crystal, case, method, remark, result
clean anatase TiO2(101), "C atom (bonded to 3 H and In; one of 3 alike) of intact adsorbed InMe3, adsorbate coverage of 0.86 per nm²", PBEsol ΔSCF on r2SCAN+rVV10 geometries, not checked against measurements, core-level C 1s binding-energy shift (relative to C bonded to 3 H and In in gaseous InMe3) -1.08 eV
(101) surface of α-cristobalite SiO2 with a single-silanol density of 4.9 nm⁻², "C atom (in C7H9O2Si; bonded to 3 H and O) of the adsorbed product of the step O-SiPh(OMe)2* + H2O → O-SiPh(OH)(OMe)* + MeOH (earlier: SiPh(OMe)3 binds at O-H and loses OMe as MeOH), adsorbate coverage of 0.61 per nm²", HSE06 ΔSCF on r2SCAN+rVV10 geometries, not checked against measurements; the product may have lower forms, core-level C 1s binding-energy shift (relative to C bonded to 3 H and O in gaseous SiPh(OMe)3) -0.13 eV
pristine monoclinic HfO2(-111), "C atom (in C2H6N; bonded to 3 H and N; one of 4 alike) of the adsorbed product of the step Hf(NMe2)3* → Hf(NMe2)2* + NMe2* (earlier: Hf(NMe2)4 dissociates at its bond to NMe2), adsorbate coverage of 0.76 per nm²", PBEsol ΔSCF on r2SCAN+rVV10 geometries, not checked against measurements; the product may have lower forms, "core-level C 1s binding-energy shift (relative to C bonded to 3 H and N in gaseous Hf(NMe2)4, a mean over 8 such atoms) -0.72 eV"
"TiN(111), with a full layer of O in the places of the next N, and H on one O in three", "C atom (in C12H35HfN4; bonded to 2 H, N and C; one of 4 alike) of reacted Hf(NEtMe)4 (turned into C12H35HfN4 (with H3 from the slab, on O)), coverage 0.62 per nm²", PBEsol ΔSCF on r2SCAN+rVV10 geometries, not checked against measurements; an idealized termination; other products may be lower; the hole is probably overscreened in this small cell, "core-level C 1s binding-energy shift (relative to C bonded to 2 H, N and C in gaseous Hf(NEtMe)4, after adding the adsorbate-free surface's work function) -0.09 eV"
a-Al2O3 with F coverage of 7.2 nm⁻², "C atom (bonded to H, 2 C and Co; one of 5 alike) of intact adsorbed CoCp(CO)2, adsorbate coverage of 0.90 per nm²", HSE06 ΔSCF on r2SCAN+rVV10 geometries, "not checked against measurements; one small patch, and a learned potential made the glass; the surface is metastable, as it has a lower form; a bond of the surface opens", "core-level C 1s binding-energy shift (relative to C bonded to H, 2 C and Co in gaseous CoCp(CO)2) 0.23 eV"
clean 4H-SiC(11-20) surface, "C atom (in CH3; bonded to 3 H, and to Si of the surface) of reacted SiMe3Cl (split into C2H6ClSi (on C and Si) and CH3 (on Si)), adsorbate coverage of 0.93 per nm²", PBEsol ΔSCF on r2SCAN+rVV10 geometries, not checked against measurements; other products may be lower, core-level C 1s binding-energy shift (relative to C bonded to 3 H and Si in gaseous SiMe3Cl) -1.34 eV
bare AlN(10-10), "C atom (in C2H8NSi; bonded to 3 H and N; one of 2 alike) of reacted SiH3(NMe2) (split into C2H8NSi (on Al and N) and H (on Al)), coverage 1.08 per nm²", r2SCAN ΔSCF on r2SCAN+rVV10 geometries, not checked against measurements; other products may be lower, core-level C 1s binding-energy shift (relative to C bonded to 3 H and N in gaseous SiH3(NMe2)) -0.28 eV; initial-state part of the C 1s shift (relative to C bonded to 3 H and N in gaseous SiH3(NMe2)) 1.17 eV; final-state (screening) part of the C 1s shift (relative to C bonded to 3 H and N in gaseous SiH3(NMe2)) -1.45 eV
"SiO2/4H-SiC (polar faces, model 4)", C atom (bonded to 1 C at 1.64 Å and 3 Si at 1.91 to 1.94 Å; 1.5 Å from the defect's centre; 1.3 Å into the 4H-SiC from the interface at the Si face (0001) of 4H-SiC) at a regular C-C bond with added NH (charge 0; 0.1 Å into the 4H-SiC from the interface at the Si face (0001) of 4H-SiC) in a stack, r2SCAN ΔSCF on HSE06 geometries, "atoms' shifts narrowly missed their lab check; one small model of the interface; a bond of the stack has broken; the named bond stays whole, and another breaks", core-level C 1s binding-energy shift (relative to the mean line inside the 4H-SiC without the defect) 0.63 eV
Cl-terminated Si0.5Ge0.5(100)-(2×1) (one Cl per dimer atom), "C atom (in C2H5; bonded to 3 H and C) of reacted GaEt3 (split into C4H10ClGa (with Cl from the slab, on Cl) and C2H5 (on Ge)), adsorbate coverage of 0.82 per nm²", HSE06 ΔSCF on r2SCAN+rVV10 geometries, not checked against measurements; one random arrangement of the alloy; other products may be lower, core-level C 1s binding-energy shift (relative to C bonded to 3 H and C in gaseous GaEt3) -0.54 eV
pristine β-Ga2O3(010), "C atom (bonded to O and 2 C, and to O of the surface) of intact adsorbed hexafluoroacetylacetone (enol), adsorbate coverage of 0.73 per nm²", r2SCAN ΔSCF on r2SCAN+rVV10 geometries, "not checked against measurements; the surface is metastable, as it has a lower form; at best metastable, as a reacted form is lower; a bond of the surface opens", "core-level C 1s binding-energy shift (relative to C bonded to O and 2 C in gaseous Hhfac, 1.23, 1.43 and 1.54 Å from its heavy neighbours) 0.09 eV; initial-state part of the C 1s shift (relative to C bonded to O and 2 C in gaseous Hhfac, 1.23, 1.43 and 1.54 Å from its heavy neighbours) 1.21 eV; final-state (screening) part of the C 1s shift (relative to C bonded to O and 2 C in gaseous Hhfac, 1.23, 1.43 and 1.54 Å from its heavy neighbours) -1.12 eV"
hydroxylated (-111) surface of monoclinic ZrO2 with 4.5 bridging OH groups per nm², "C atom (bonded to 2 H, C and Zn) of intact adsorbed ZnEt2, adsorbate coverage of 0.75 per nm²", PBEsol ΔSCF on r2SCAN+rVV10 geometries, not checked against measurements; a bond of the surface opens, "core-level C 1s binding-energy shift (relative to C bonded to 2 H, C and Zn in gaseous ZnEt2) -1.51 eV"
pristine β-Si3N4(0001), "C atom (bonded to 3 C and N; C-C 1.53 Å, C-N 1.56 Å) of intact adsorbed SiH2(NHtBu)2, adsorbate coverage of 0.67 per nm²", PBEsol ΔSCF on r2SCAN+rVV10 geometries, "not checked against measurements; the surface is metastable, as it has a lower form; partly dissociated, with a bond stretched by over 18%; at best metastable, as a reacted form is lower", core-level C 1s binding-energy shift (relative to C bonded to N and 3 C in gaseous SiH2(NHtBu)2) 0.68 eV